Within MACE-MPA-0+D3(BJ) (machine-learned potential), Ta₃ScO₉ [#62] is found to have a heat of formation of -3.14 eV per atom.
Experiment gives Ag2CdSnS4 (phase not stated) a formation enthalpy of -0.4966 eV/atom (298 K). Within SevenNet-l3i5 (machine-learned potential), Ag2CdSnS4 [Ama2] is found to have a heat of formation of -0.36 eV per atom.
Within DFT (r2SCAN), W₅Ta₂ [#166] is found to have a heat of formation of -0.10 eV per atom.
Within WC, Mn2FeGaN [P4/mmm] (remark: doubtful: it includes the strain energy of another functional's geometry) is found to have a heat of formation of -0.31 eV per atom.
Mo₃NbSe₆Te₂ [#8] was studied in MS-PBEl (remark: doubtful: it includes the strain energy of another functional's geometry), where its heat of formation equals -0.55 eV per atom.
Ni₅Co₃Mn₂ [#123] was studied in optPBE-vdW (remark: doubtful: it includes the strain energy of another functional's geometry), where its heat of formation equals 0.05 eV per atom.
Ba4Zn6TlInSn8 [I-42m] was studied in r2SCAN+SOC (remark: doubtful: it includes the strain energy of another functional's geometry), where its heat of formation equals -0.44 eV per atom.
Within DFT-LDA, Y3Pt2Au3 [P-62m] (remark: doubtful: it includes the strain energy of another functional's geometry) is found to have a heat of formation of -1.00 eV per atom.
Within optB88-vdW, Zn₂CuPdBa₄ [#187] (remark: doubtful: it includes the strain energy of another functional's geometry) is found to have a heat of formation of -0.34 eV per atom.
Within DFT (PBEsol), FeHf₂N [#194] is found to have a heat of formation of -0.93 eV per atom.
HT-TiPtGe [Pnma] was studied in DFT (r2SCAN), where its heat of formation equals -0.85 eV per atom.
Al₃Ru₃NbTi [#25] was studied in WC (remark: doubtful: it includes the strain energy of another functional's geometry), where its heat of formation equals -0.38 eV per atom.